DFT results

Sn3CGe2 (space group P3m1), (11-20) surface, 6.1 Å film by DFT (PBEsol) → avg. NN distance rNN 2.372 Å, film thickness (nucleus to nucleus) 5.201 Å, min. internuclear distance 1.457 Å
Mg5ZnS6 (space group P31m) by PET-OMat-S (machine-learned potential) → atomic volume 22.6 Å3/atom
RhPtO4 (rhodium platinum oxide) (space group Cmmm, #65), (010) face, film thickness 9.6 Å by DFT (PBEsol) → work function φ 6.56 eV
Sr2TiPbO6 (strontium titanium lead oxide) (space group P4mm, #99) by SevenNet-0 (machine-learned potential) → formation energy from the elements -2.41 eV/atom
Pt2GeSi (space group Pmn21, #31) by DFT (PBE) → cell parameter a 3.661 Å, lattice parameter b 5.797 Å, unit cell dimension c 6.053 Å, theoretical density 12.69 g/cm^3, avg. NN distance rNN 2.478 Å, min. internuclear distance 2.436 Å
bismuth iodide, nanosheet by DFT (PBE) → EA 4.02 eV
1T-TiTe2 (space group P-3m1) by vdW-DF-C09 → DOS near EF (about ±0.2 eV) 0.457 states/eV per atom, mean magnitude of the group velocity on the Fermi surface 4.551 10⁵ m/s
YScN2 (yttrium scandium nitride) (space group P4/mmm, #123), (110) face, film thickness 9.4 Å by PW91 (remark: doubtful: it includes the strain energy of another functional's geometry) → E_surf 0.86 J/m^2